Q: What does DD-PBE0 on HSE06 geometries give for a Li-on-Al substitution adjacent to a N vacancy in wurtzite AlN (charge -2, spin 1/2, about Cs symmetry, nucleus: N with 3 Al at 1.83 Å and 1 Li at 2.02 Å, 4.87 Å from the atom with the most spin)?
A: The isotropic ¹⁴N hyperfine coupling a is 3.47 MHz, the axial ¹⁴N hyperfine coupling b (A∥ = a + 2b) is 0.30 MHz, the quadrupole coupling eQVzz/h of ¹⁴N is -0.49 MHz and the net spin on the atom (in its Voronoi cell) is 0.006 electrons.

Task: estimate the DD-PBE0 on HSE06 geometries result for a C-on-N substitution adjacent to an O-on-N substitution in BN (F-43m) (charge +1, spin 1/2, about C1 symmetry, nucleus: N with 4 B at 1.54 to 1.59 Å, 2.6 Å from the atom with the most spin).
Answer: isotropic ¹⁴N hyperfine coupling a 4.86 MHz, axial ¹⁴N hyperfine coupling b (A∥ = a + 2b) 3.53 MHz, quadrupole coupling eQVzz/h of ¹⁴N 0.49 MHz and net spin on the atom (in its Voronoi cell) 0.053 electrons

Task: estimate the r2SCAN on HSE06 geometries result for an Ir interstitial in wurtzite GaN (charge 0, spin 1/2, about Cs symmetry, nucleus: N with 3 Ga at 1.88 to 2.02 Å and 1 Ir at 1.99 Å, 1.99 Å from the atom with the most spin, mean of 2 alike) (remark: in a test radical the isotropic part was over 25% off the all-electron value).
Answer: isotropic ¹⁴N hyperfine coupling a 14.1 MHz and axial ¹⁴N hyperfine coupling b (A∥ = a + 2b) 10.3 MHz